Calculated properties

- amorphous ternary oxide containing indium and zinc in a mole ratio of 1 to 2, In atom (neighbours O at 2.14, 2.16, 2.17, 2.18, 2.24 and 2.31 Å; nearest metal Zn at 3.04 Å; 4.23 Å from the defect) at interstitial H (charge 0; as H on metal; nearest metals Zn at 1.7 Å, In at 2.1 Å, In at 2.5 Å, Zn at 2.9 Å and Zn at 3.0 Å): HSE06 on r2SCAN geometries (remark: a learned potential made the glass; the structure isn't a minimum in HSE06; this method's Ga and In couplings were 30 to 70% too small in two measured radicals; the isotropic part lacks core polarization; this form is never the stable one in HSE06) isotropic ¹¹⁵In hyperfine coupling -52.9 MHz, principal ¹¹⁵In hyperfine value (smallest in size) -50.2 MHz, principal ¹¹⁵In hyperfine value (middle in size) -54.2 MHz, principal ¹¹⁵In hyperfine value (largest in size) -54.4 MHz
- amorphous ternary oxide containing indium and gallium in a mole ratio of 1 to 5, Ga atom (bonded to 5 O; 3.91 Å from the defect) at interstitial H (charge -1; as a hydroxyl; nearest metals Ga at 2.4 Å, Ga at 2.4 Å, In at 2.5 Å, In at 2.6 Å and Ga at 3.0 Å): r2SCAN (remark: not checked against measurements; a learned potential made the glass; metals trap two of the electrons, and in HSE06 such forms are almost never as stable as charge +1; without the cell's charged background, about 0.2 eV higher per unit of positive charge; with the core hole its sign may differ) initial-state Ga 1s binding-energy shift (relative to its element's mean in the defect-free film) -0.09 eV, initial-state Ga 1s binding-energy shift (relative to the same atom without the defect) -0.14 eV
- amorphous Si3N4 with 4.3×10¹⁴ cm⁻² NH2 and 4.3×10¹⁴ cm⁻² NH, reaction CF3C2H4SH → C3H4F3S* + H* (by S-H scission, opening one of the surface's Si-N bonds), simulation cell cross-section 1.16 nm²: ωB97M-V//r2SCAN+rVV10 (remark: not checked against measurements; its edge-sharing tetrahedra may be unusually reactive; one patch of a glass that a learned potential made; the slab has a lower form) reaction energy (from the separated reactants to the adsorbed products) -0.54 eV
- monoclinic HfO2, carbon–scandium defect pair (C_O–Sc_Hf), charge +3, at a 3-fold site of O, C1 symmetry, local vibrational mode: the highest of 3, mainly a stretch of O-C: PBEsol at r2SCAN's lattice (remark: its lab check passed, but had no case like this) harmonic wavenumber 1215 cm-1
- amorphous SiO2 with 4.1 OH per nm², reaction O-H* + Hf(OiPr)4 → O-Hf(OiPr)3* + iPrOH (Hf(OiPr)4 = tetraisopropoxohafnium) at a full inhibitor layer of bis(dimethylamino)dimethylsilane (bound by SiMe2(NMe2)2 + H* → SiC4H12N* + C2H7N; 2.1 per nm²), 1.45 nm² cell, gas at 10 Pa: transition-state theory on HSE06-D3(BJ)//r2SCAN+rVV10 (remark: not checked against measurements; an unconfirmed saddle; one patch of a glass that a learned potential made; the slab has a lower form; with estimated vibrations) Arrhenius activation energy of the reaction from the adsorbed state (250 °C) 0.93 eV, log10 of the rate constant of the reaction from the adsorbed state in s⁻¹ (250 °C) 4.2, log10 of the reverse rate constant in s⁻¹ (250 °C) 6.4, log10 of the reaction probability per collision (250 °C) -8.6
- dissociation of adsorbed COH into adsorbed CO and H on Ru(10-15): r2SCAN+rVV10//rev-vdW-DF2 (remark: the same calculation in rev-vdW-DF2 missed its lab check) activation barrier from the adsorbed reactant 0.42 eV
- elementary step SiBrI* + * → SiI* + Br* on TaSi2(10-12) with Si termination: r2SCAN+rVV10//rev-vdW-DF2 (remark: not checked against measurements) reaction energy (each species adsorbed separately) -0.94 eV
- gaseous Al(CH3)Br2, 10 Pa in 100 Pa N2: unimolecular rate theory on ωB97M-V//PBE0-D3(BJ) (remark: this method missed its lab check on main-group rates) log10 of an upper bound on the total one-step unimolecular decomposition rate in s⁻¹ (100 °C) -30.9, log10 of an upper bound on the total one-step unimolecular decomposition rate in s⁻¹ (200 °C) -20.7, log10 of an upper bound on the total one-step unimolecular decomposition rate in s⁻¹ (300 °C) -14.2, log10 of an upper bound on the total one-step unimolecular decomposition rate in s⁻¹ (400 °C) -9.8, temperature at which an upper bound on the total one-step unimolecular decomposition rate reaches 0.01 s⁻¹ 735 °C
- Al (space group Fm-3m), Zn_Al at the (111) CTB: r2SCAN (VASP) relaxation volume (far from the fault) -1.1 Å³
- theta-Al2O3 (space group C2/m), fluorine–hydrogen defect pair (F_O–H_i), ground-state structure at each charge state q: r2SCAN (remark: not checked against measurements) lowest principal value of the elastic dipole (positive if it expands the crystal) (charge 0) 2.7 eV, middle principal value of the elastic dipole (positive if it expands the crystal) (charge 0) 7.8 eV, highest principal value of the elastic dipole (positive if it expands the crystal) (charge 0) 11.8 eV
- GeH4 adsorbed on bare NiAl(110), coverage 1.08 per nm², intact: r2SCAN+rVV10 (remark: this method missed its lab check; at best metastable, as a reacted form is lower in r2SCAN+rVV10) adsorption energy (negative if bound) -0.21 eV
- cleavage of the Mo–O bond by HCl in water for the MoO2(OH)-OMoO2OH cluster model of MoO3, explicit solvation by 3 extra waters, 1 molar etchant in preassociated form, bond from metal to entering group formed first: ωB97M-V/C-PCM//B3LYP-D4 (remark: this method missed its lab check; includes the metal's uptake of water; the metal may hold too few waters; forms with a further bridge, which can be much lower, were left out) Gibbs energy of the product complex relative to the separated reactants (25 °C) -0.2 kJ/mol
- H* + TaF5* → HF* + TaF4* on Al-terminated Al3Ta(110): optB88-vdW//rev-vdW-DF2 (remark: this method puts whole depositions too far uphill) reaction energy (each species adsorbed separately) 1.32 eV
- Cl-covered Si(001)-2×1, reaction GeH4(g) + Cl* → H* + GeH3Cl(g) (exchange with a surface group; the two bonds swap partners) at a surface Ge atom next to Si, 2.36 nm² cell: transition-state theory on ωB97M-V//r2SCAN+rVV10 (remark: not checked against measurements) log10 of the rate of crossing the barrier in s⁻¹ (from the gas at 1 Torr, per free site, 400 °C) -7.1, log10 of the rate of crossing the barrier in s⁻¹ (from the gas at 1 Torr, per free site, 600 °C) -4.8, log10 of the rate of crossing the barrier in s⁻¹ (from the gas at 1 Torr, per free site, 800 °C) -3.3, log10 of the rate of crossing the barrier in s⁻¹ (from the gas at 1 Torr, per free site, 1000 °C) -2.2
- Co(0001) with a terrace Br coverage of 1.2 nm⁻², etch step *Co + *Br → CoBr(g) (the Co is an adatom, and takes Br from the terrace), 0.84 nm^2 surface supercell: rev-vdW-DF2//r2SCAN+rVV10 (remark: not checked against measurements; the product is barely a minimum) reverse barrier (from the adsorbed products) 0.00 eV
- H_O (one H on an O site) in amorphous In-Ga-Zn oxide with In:Ga:Zn = 2:1:2, averaged over sites: HSE06 + transition-state theory with r2SCAN prefactors (remark: a learned potential made the glass; not checked against measurements) log10 of the lowest-barrier hop's rate per second (charge +1, H moves among the metals, at 100 °C) -10.2, log10 of the lowest-barrier hop's rate per second (charge +1, H moves among the metals, at 250 °C) -3.5, log10 of the lowest-barrier hop's rate per second (charge +1, H moves among the metals, at 400 °C) 0.2
- amorphous TiO2 with 4.1 OH per nm², reaction O-H* + Ru(EtCp)2 → O-Ru(EtCp)* + EtCpH (Ru(EtCp)2 = bis(ethylcyclopentadienyl)ruthenium) at a full inhibitor layer of acetylacetone (enol) (bound by Hacac + OH* → C5H7O2* + H2O; 2.0 per nm²), less one molecule per cell,, 1.46 nm² cell, gas at 10 Pa: transition-state theory on rev-vdW-DF2//r2SCAN+rVV10 (remark: not checked against measurements; one patch of a glass that a learned potential made; with estimated vibrations) log10 of the net rate per site in s⁻¹, ignoring competing reactions (150 °C) -20.0, log10 of the net rate per site in s⁻¹, ignoring competing reactions (250 °C) -16.5, log10 of the net rate per site in s⁻¹, ignoring competing reactions (350 °C) -14.1
- substitutional N on the O site in amorphous In-Ga-O (In:Ga = 3:1), at an O site with original In–O bond lengths of 2.14, 2.19 and 2.28 Å: r2SCAN (remark: a learned potential made the glass; not checked against measurements, and a related check on crystals missed; one site in one model) reaction energy of filling the O vacancy (negative if favourable) (from ½N2, charge 0 when empty and -1 when filled, Fermi level at the conduction band minimum) 0.83 eV, reaction energy of filling the O vacancy (negative if favourable) (from ½N2, charge +2 when empty and -1 when filled, Fermi level at the conduction band minimum) 1.50 eV
- elementary step Mo(NH2)(HF)F5* → Mo(NH2)F5* + HF* on the Mo/N termination of β-Mo2N(001): RPBE//rev-vdW-DF2 activation barrier from the adsorbed reactant 0.11 eV
- oxygen vacancy (V_O) close to the interface between amorphous Al2O3 and amorphous InGaZn4O7, 6.7 Å into the amorphous InGaZn4O7 from interface 2, total charge +1, reaction: H in the O vacancy → the vacancy + H on a nearby anion: r2SCAN + harmonic transition-state theory (remark: one path at one site in one model; the products have a lower arrangement; only H's modes are counted; no tunnelling; not checked against measurements) kinetic isotope effect on the reverse rate, hydrogen over deuterium (at 125 °C) 5.0, kinetic isotope effect on the reverse rate, hydrogen over deuterium (at 400 °C) 2.6
- gaseous LaCl, name: lanthanum monochloride: ωB97M-V//ωB97X-D3(BJ) (remark: a ground state's spin is unsure; spin-contaminated; not a one-electron transition, so may not be a spectrum's first strong band) La 6s share of the orbital emptied by vertical ionization 73 %, La 5d share of the orbital emptied by vertical ionization 21 %, share of the orbital emptied by vertical ionization that lies outside the free atoms' occupied shells 5 %, root-mean-square radius of the orbital emptied by vertical ionization 2.3 Å
- F_O in amorphous In-Ga-Zn-O (In:Ga:Zn = 3:1:2), on a threefold O site with In neighbors at 2.09, 2.10 and 2.15 Å in the pristine host, Fermi energy at the conduction band edge, with respect to ½F2 and ½O2: HSE06 (relaxed in HSE06) (remark: a learned potential made the glass; not checked against measurements; one site in one model; in a larger cell the conduction band may take its electrons; includes a lasting rearrangement of the glass) formation energy (charge -1) 0.16 eV
- one added water molecule (whole or as two hydroxyls) in amorphous In-Ga-Zn oxide (In:Ga:Zn = 2:1:3), at a site beside a void where it rests at charge 0 as two hydroxyls, with O bonded to Zn at 2.08 Å, In at 2.20 Å, In at 2.30 Å, and O bonded to Zn at 2.00 Å, Zn at 2.01 Å, Zn at 2.31 Å: HSE06 (remark: a learned potential made the glass; not checked against measurements, and a related check on crystals missed; one site in one model; includes a lasting rearrangement of the glass) energy as two hydroxyls less that as the whole molecule -0.47 eV
- sphalerite ZnSe, lanthanum at the zinc position (La_Zn): r2SCAN with HSE06 band edges + a hydrogenic model with r2SCAN's band mass (remark: less sure for a partly filled d or f shell; the host's gap may be too narrow; this method missed its lab check) transition level above valence band (+1/0) 2.40 eV, transition level below conduction band (+1/0) 0.02 eV
- elementary step SiF3* + * → SiF2* + F* on CoSi2(111) with Si termination: optB88-vdW//rev-vdW-DF2 (remark: not checked against measurements) reaction energy (each species adsorbed separately) 0.57 eV
- InGaZnO4 (space group P2/m), Tc on Ga's site, with its cations ordered, net spin 1 μB at charge +3 and 2 μB at charge +2: DD-r2SCAN + one-dimensional multiphonon theory with HSE06 coupling (remark: the repulsion is overstated; such values missed their lab check badly, and real capture can be far faster) direct multiphonon capture cross-section at 300 K (hole capture at charge +2) 1.2e-21 cm²
- reactant complex of the gas-phase ligand exchange Al(CH3CH(CH3)O)(CH3)2 + SiH2Cl2 → Al(CH3)2Cl + SiH2ClOCH(CH3)2, multiplicity: singlet: PW6B95-D3(BJ)//ωB97X-D3(BJ) (remark: not checked against measurements) enthalpy at 298 K relative to the separated reactants -56.4 kJ/mol
- CH2C* → CHC* + H* on Ir(111) already carrying 7.8 × 10¹⁴ O adatoms/cm², cell cross-section 1.03 nm^2: RPBE//rev-vdW-DF2 activation barrier from the adsorbed reactant 1.98 eV, reverse activation barrier from the separately adsorbed products 0.61 eV, energy of the transition state less that on the clean surface, both relative to the gas 1.57 eV
- the gas-phase dissociative ionization e⁻ + WSF2 → WSF + F⁺ + 2 e⁻: ωB97M-V//ωB97X-D3(BJ) (remark: not checked against measurements) thermochemical threshold energy at 0 K 23.55 eV
- bare molybdenum(110), reaction [C5H13O2Si]* + Hf(NMe2)4 → NMe2* + [C5H13O2Si]Hf(NMe2)3* (Hf(NMe2)4 = tetrakis(dimethylamido)hafnium) at a full inhibitor layer of trimethoxy(propyl)silane (bound by Si(nPr)(OMe)3 → SiC5H13O2* + CH2O* + ½ H2; 2.0 per nm²), simulation cell cross-section 1.54 nm²: rev-vdW-DF2//r2SCAN+rVV10 (remark: not checked against measurements; an unconfirmed saddle) transition-state energy (relative to the separated reactants) 1.88 eV, activation barrier (from the adsorbed state) 2.53 eV
- V_N near the Si3N4/Si(111) interface, at a depth of 3.6 Å in amorphous Si3N4 from interface 2, 3-fold coordinated by Si: HSE06 (remark: one site in one model; the carrier is trapped on other atoms nearby; this method missed its lab check) isotropic Si-29 hyperfine coupling of the atom with the most spin (charge state +2) -1083.2 MHz
- Al-doped wurtzite Zn0.67Mg0.33O with Al on 4.17% of cation sites and charge-compensating vacancies on 2.08% of cation sites, relaxed lattice parameters and positions (zero stress), one Zn29Mg16Al2O48 SQS, no configurational averaging: r2SCAN (remark: not checked against measurements) longitudinal sound speed along c at open circuit 6.77 km/s